Computed values

compound & symmetry & method & remark & result \\
\hline
HfZr$_2$Mn$_9$ & P3m1 & DFT (r2SCAN) & - & max. atomic moment 4.04 Bohr magnetons; magnetic polarization J 0.00 T; spin polarization ratio at the Fermi energy (absolute value) 0.00 %; ferromagnetic stabilization energy relative to the lowest competing magnetic order -192 meV per magnetic atom \\
Ag$_8$In$_7$HfTe$_8$Se$_8$ & C2 & r2SCAN+rVV10 & the magnetic order is undecided & max. atomic moment 0.18 Bohr magnetons; magnetic polarization J 0.00 T; spin polarization ratio at the Fermi energy (absolute value) 0.00 %; ferromagnetic stabilization energy relative to the lowest competing magnetic order -1 meV per magnetic atom \\
NbS & Fm-3m & DFT (r2SCAN) & - & max. atomic moment 0.83 Bohr magnetons; magnetic polarization J 0.00 T; spin polarization ratio at the Fermi energy (absolute value) 0.00 %; ferromagnetic stabilization energy relative to the lowest competing magnetic order -44.3 meV per magnetic atom \\
Mn$_2$FeGe & F$\bar{4}$3m & DFT (r2SCAN) & - & max. atomic moment 3.26 Bohr magnetons; magnetic polarization J 0.00 T; spin polarization ratio at the Fermi energy (absolute value) 0.00 %; ferromagnetic stabilization energy relative to the lowest competing magnetic order -149 meV per magnetic atom \\
Hg$_{24}$Cd$_7$MnSe$_{32}$ & Cm & r2SCAN+rVV10 & the magnetic order is undecided & max. atomic moment 4.25 Bohr magnetons; magnetic polarization J 0.03 T; spin polarization ratio at the Fermi energy (absolute value) 73 %; ferromagnetic stabilization energy relative to the lowest competing magnetic order 0.0 meV per magnetic atom \\
VWSe$_4$ & P$\bar{6}$m2 & DFT (r2SCAN) & the magnetic order is undecided & max. atomic moment 1.05 Bohr magnetons; magnetic polarization J 0.09 T; ferromagnetic stabilization energy relative to the lowest competing magnetic order 0.0 meV per magnetic atom \\
BaSrNi & P2$_1$/m & r2SCAN+rVV10 & - & max. atomic moment 0.37 Bohr magnetons; magnetic polarization J 0.00 T; spin polarization ratio at the Fermi energy (absolute value) 0.00 %; ferromagnetic stabilization energy relative to the lowest competing magnetic order -26 meV per magnetic atom \\
TiMoN2 & P-6m2 & DFT (r2SCAN) & the magnetic order is undecided & max. atomic moment 0.17 Bohr magnetons; magnetic polarization J 0.10 T; spin polarization ratio at the Fermi energy (absolute value) 24 %; ferromagnetic stabilization energy relative to the lowest competing magnetic order -0.7 meV per magnetic atom \\